Computed values

| formula | space group | case | method | remark | result |
|---|---|---|---|---|---|
| NaBeSb | P63/mmc, #194 | (11-24) slab | r2SCAN | - | specific surface energy 0.61 J m⁻² |
| TlO(OH) | Pmn21, #31 | - | r2SCAN | - | shear modulus μ 35 GPa; modulus of elasticity 95 GPa |
| In2BiSe | I41/amd, #141 | (100) slab | r2SCAN | - | r2SCAN molecular adsorption energy of H2O -0.49 eV |
| Pd17Se15 | Pm-3m, #221 | (110) slab | RPBE | - | RPBE adsorption energy of H -0.30 eV; RPBE adsorption energy of S -0.22 eV; RPBE adsorption energy difference E_ads(H) − E_ads(S) -0.08 eV |
| ScB4 | P4/mbm, #127 | (211) slab | LDA | - | specific surface energy 2.17 J m⁻² |
| ZnSnBiSb | R3m | face: (1 0 4) | RPBE | on (10−14) | DFT-RPBE potential of zero charge (pzc) -0.41 V; double-layer capacitance (RPBE) 19.7 μF/cm² |
| monazite-type TbPO4 | - | - | r2SCAN | - | ρ 6.16 g cm⁻³; energy above the convex hull of competing phases 29 meV per atom |
| Sc5Zr4N10 | C2/m, #12 | compare: mixture | BEEF-vdW against the same mixture relaxed again | - | BEEF-vdW decomposition energy ΔE_d (compound minus competing-phase mixture) 38 meV per atom |
| B4C | Cm, #8 | Mo at the B position | the study of a defect (r²SCAN, against HSE06's band edges) | - | formation energy of the defect with the Fermi level at mid-gap, under growth conditions that favour it 6.21 eV |
| Sn3GeTe4 | R3m, #160 | - | r²SCAN+rVV10 | - | magnetic moment per atom 0.00 Bohr magnetons per atom |
| BaZnOSe | Cmcm, #63 | - | r2SCAN | no self-trapped carrier was found | self-trapping energy E_ST of a hole 0.00 eV |
| TaNbO4 | I41/a, #88 | (110) slab | r2SCAN | - | specific surface energy 1.30 J m⁻² |
| TiSn3Ge8Te12 | Cm, #8 | - | r²SCAN+rVV10 | - | shear modulus μ 23 GPa; modulus of elasticity 58 GPa |
| Mg4In5Ga | P-1, #2 | - | r2SCAN | - | K_0 48 GPa |
| ScTe3 | Cmcm | - | r²SCAN+D4 | - | magnetic moment per atom 0.00 Bohr magnetons per atom |
| Ti2S3 | C2/m, #12 | - | r2SCAN | - | formation energy from the elements -1.62 eV per atom |